When monoclinic (P21/c) Hf0.5Zr0.5O2 with Sn on 6.25% of the cation sites and uncompensated vacancies on 1.56% of the O sites (stress-free, one quasi-random Hf15Zr15Sn2O63 cell) is calculated with LDA (remark: not checked against measurements), the theoretical band gap (counting any defect levels) is 2.37 eV.
When tetragonal P42/nmc HfO2 co-doped with Al on 3.12% of cation sites and F on 1.56% of anion sites (fully relaxed, single Hf31AlO63F SQS) is calculated with r2SCAN+rVV10 (remark: not checked against measurements; the tetragonal cell is distorted, and is tetragonal only on average), the theoretical band gap (counting any defect levels) is 5.04 eV.
We ran DD-PBE0 on r2SCAN+rVV10 geometries on a (001) superlattice of rutile TiO2 and SnO2 (3 and 1 cation planes in turn, stress-free, space group Imma) (remark: not checked against measurements) and found that its theoretical band gap is 3.30 eV.
When single-layer SnS2 capped with an oppositely oriented PtSe2 monolayer in the AbC AcB arrangement (registry given bottom first, anions in caps, strained to a shared lattice constant a) is calculated with HSE06 on r2SCAN+rVV10 geometries (remark: not checked against measurements), the theoretical band gap is 1.11 eV.
We ran HSE06 on r2SCAN+rVV10 geometries on vacancy-compensated Ca-doped Pca2₁ HfO2, Ca on 6.25% of cation sites and vacancies on 3.12% of O sites ((001) epitaxial film, +2% biaxial strain, alloy modeled by one Hf30Ca2O62 SQS) (remark: not checked against measurements) and found that its theoretical band gap (counting any defect levels) is 5.11 eV.
We ran r²SCAN on polar orthorhombic (Pca21) ZrO2 ((001)-oriented film, +2% biaxial strain) (remark: not checked against measurements) and found that its theoretical band gap is 4.44 eV.
When Te-doped monoclinic ZrO2 (P21/c) with 6.25% of cation sites substituted (fully relaxed, single Zr30Te2O64 SQS) is calculated with HSE06 (remark: not checked against measurements), the theoretical band gap (counting any defect levels) is 4.39 eV.
When WCl2 in Cmce is calculated with r2SCAN+rVV10//rev-vdW-DF2 (remark: on a k-mesh that can miss the band edges), the theoretical band gap is 3.18 eV.
When rutile TiO2 with 1 Ca for Ti and 2 Ta for Ti in 16 formula units (lowest arrangement found, stress-free, space group P1) is calculated with DD-PBE0 on r2SCAN+rVV10 geometries (remark: not checked against measurements; the rutile cell can't hold a distortion that may lower it), the theoretical band gap is 3.13 eV.
When a 180° domain wall of (100) orientation in HfO2 in its polar orthorhombic Pca2_1 structure (with the tetragonal pattern kept and the polar layers in register) is calculated with r2SCAN+rVV10 (remark: not checked against measurements), the theoretical band gap (of a single domain, on the supercell's k-mesh) is 4.98 eV, the theoretical band gap (with the walls, on the supercell's k-mesh) is 4.82 eV, the valence band edge relative to a single domain's is 0.06 eV and the conduction band edge relative to a single domain's is -0.10 eV.
We ran r²SCAN on rock salt AlN with Zr on 6.25% of the cation sites and compensating vacancies on 2.08% of the cation sites (stress-free, one quasi-random Al44Zr3N48 cell) (remark: the same calculation in HSE06 missed its lab check) and found that its theoretical band gap (counting any defect levels) is 2.58 eV.
We ran HSE06 on r2SCAN+rVV10 geometries on polar orthorhombic (Pca21) Hf0.5Zr0.5O2 with Al on 6.25% of the cation sites and compensating vacancies on 1.56% of the O sites ((111) film at 0% biaxial strain, one quasi-random Hf15Zr15Al2O63 cell, uniform polarization reversal through the tetragonal structure) (remark: the tetragonal structure is distorted) and found that its theoretical band gap (at the transition state) is 5.19 eV.
When wurtzite AlN with Sb on 8.33% of the cation sites (stress-free, one quasi-random Al44Sb4N48 cell) is calculated with HSE06 (remark: this method missed its lab check), the theoretical band gap (counting any defect levels) is 1.90 eV.
When Ga- and Nb-codoped o-ZrO2 (Pca2₁), Ga at 3.12% and Nb at 3.12% of the cation sublattice (cell relaxed to zero stress, single Zr30GaNbO64 SQS, all units switched together through Pbcm, oxygen penetrating the cation planes) is calculated with HSE06 on r2SCAN+rVV10 geometries, the theoretical band gap (at the transition state) is 4.78 eV.
When wurtzite GaN with B on 20.8% of the cation sites (stress-free, one quasi-random Ga38B10N48 cell) is calculated with r2SCAN+rVV10 (remark: the same calculation in HSE06 missed its lab check), the theoretical band gap (counting any defect levels) is 2.59 eV.
When vacancy-compensated Ga-doped Pca2₁ Hf0.5Zr0.5O2, Ga on 6.25% of cation sites and vacancies on 1.56% of O sites ((001) thin film, in-plane biaxial strain 0%, one Hf15Zr15Ga2O63 quasirandom supercell, homogeneous ferroelectric switching along the Pbcm path in which O²⁻ penetrates the cation planes) is calculated with HSE06 on r2SCAN+rVV10 geometries, the theoretical band gap (at the transition state) is 4.87 eV.
We ran r2SCAN+rVV10 on a 180° domain wall of (010) orientation in Hf0.5Zr0.5O2 in its polar orthorhombic Pca2_1 structure (with the tetragonal pattern reversed and the polar layers in register, which is locally Pbca, cations ordered in planes that alternate along c, at +1% biaxial strain across the polar axis) (remark: not checked against measurements) and found that its theoretical band gap (of a single domain, on the supercell's k-mesh) is 4.50 eV, its theoretical band gap (with the walls, on the supercell's k-mesh) is 4.43 eV, its valence band edge relative to a single domain's is 0.00 eV and its conduction band edge relative to a single domain's is -0.07 eV.
When wurtzite Zn0.67Mg0.33O with Na on 4.17% of the cation sites and compensating vacancies on 2.08% of the O sites (stress-free, one quasi-random Zn30Mg16Na2O47 cell) is calculated with HSE06 (remark: this method missed its lab check), the theoretical band gap (counting any defect levels) is 3.13 eV.
When Ti-substituted Pca2₁ Hf0.5Zr0.5O2, 9.38% of cation sites (unstressed, one Zr15Hf14Ti3O64 SQS, uniform polarization inversion, polar → tetragonal → reversed polar) is calculated with HSE06 on r2SCAN+rVV10 geometries, the theoretical band gap (at the transition state) is 4.88 eV.
When Ti-substituted Pca2₁ Hf0.5Zr0.5O2, 6.25% of cation sites ((111) film, in-plane biaxial strain -2%, a single quasi-random Hf15Zr15Ti2O64 configuration, best (lowest) unconstrained path found for reversing P in 32 f.u.) is calculated with HSE06 on r2SCAN+rVV10 geometries, the theoretical band gap (at the transition state) is 4.79 eV.
We ran HSE06 on r2SCAN+rVV10 geometries on scandium-doped wurtzite GaN (41.7% of cation sites) ((0001) epitaxial film, +3% biaxial strain, alloy modeled by one Ga28Sc20N48 SQS) (remark: this method missed its lab check) and found that its theoretical band gap (counting any defect levels) is 3.27 eV.
We ran HSE06 on r2SCAN+rVV10 geometries on layered hexagonal ZnO doped with 41.7 cat% Mg, held flat (fully relaxed, single Zn28Mg20O48 SQS) (remark: this method missed its lab check) and found that its theoretical band gap (counting any defect levels) is 3.31 eV.
We ran r2SCAN+rVV10 on scandium-doped wurtzite AlN (29.2% of cation sites) (fully relaxed, single Al34Sc14N48 SQS) (remark: the same calculation in HSE06 missed its lab check) and found that its theoretical band gap (counting any defect levels) is 3.77 eV.
When antipolar orthorhombic (Pbca) HfO2 with Si on 3.12% of the cation sites and uncompensated vacancies on 3.12% of the O sites (stress-free, one quasi-random Hf31SiO62 cell) is calculated with HSE06 on r2SCAN+rVV10 geometries (remark: not checked against measurements), the theoretical band gap (counting any defect levels) is 2.38 eV.
We ran LDA on a 5-layer stack of WS2 in AbA BaB CbC BaB AbA stacking (atomic planes listed from the bottom, A/B/C for anions and a/b/c for cations) (remark: not checked against measurements) and found that its theoretical band gap is 0.95 eV.
When vacancy-compensated Mg-doped Pca2₁ HfO2, Mg on 3.12% of cation sites and vacancies on 1.56% of O sites ((001) layer under equibiaxial strain of -1%, one Hf31MgO63 special quasi-random cell, domain-wall-free polarization reversal through the tetragonal phase) is calculated with HSE06 on r2SCAN+rVV10 geometries, the theoretical band gap (at the transition state) is 5.91 eV.
We ran HSE06 on Ga- and Ta-codoped o-Hf0.5Zr0.5O2 (Pca2₁), Ga at 12.5% and Ta at 12.5% of the cation sublattice (fully relaxed, single Hf12Zr12Ga4Ta4O64 SQS) (remark: not checked against measurements; the polar phase is strongly distorted) and found that its theoretical band gap (counting any defect levels) is 5.47 eV.
When Ce-doped monoclinic Hf0.25Zr0.75O2 (P21/c) with 6.25% of cation sites substituted (fully relaxed, single Zr23Hf7Ce2O64 SQS) is calculated with HSE06 (remark: not checked against measurements), the theoretical band gap (counting any defect levels) is 4.20 eV.
When perovskite-type SrHfO3 with 2 La and 1 vacancy, both on the Sr sublattice, per 8 formula units (lowest-energy configuration found, zero stress, space group Pm) is calculated with DD-PBE0 on r2SCAN+rVV10 geometries (remark: not checked against measurements), the theoretical band gap is 6.39 eV.
We ran HSE06 on r2SCAN+rVV10 geometries on Ga-doped, O-deficient tetragonal ZrO2 (P42/nmc) with Ga on 6.25% of cation sites and compensating vacancies on 1.56% of O sites (epitaxial constraint: polar phase (001), biaxial strain +1%, orientation of lowest energy for this phase, 1 SQS, Zr30Ga2O63) (remark: not checked against measurements; the tetragonal cell is distorted, and is tetragonal only on average) and found that its theoretical band gap (counting any defect levels) is 5.35 eV.
When a superlattice built from repeated rutile TiO2/HfO2 (100) bilayers (5 cation planes alternating with 1, P2 cell under zero external stress) is calculated with DD-PBE0 on r2SCAN+rVV10 geometries (remark: not checked against measurements; the rutile cell can't hold a distortion that may lower it), the theoretical band gap is 3.24 eV.
When anatase-structured TiO2 ((112) film, 0% epitaxial strain, I41/amd structure) is calculated with DD-PBE0 on r2SCAN+rVV10 geometries (remark: not checked against measurements), the theoretical band gap is 3.50 eV.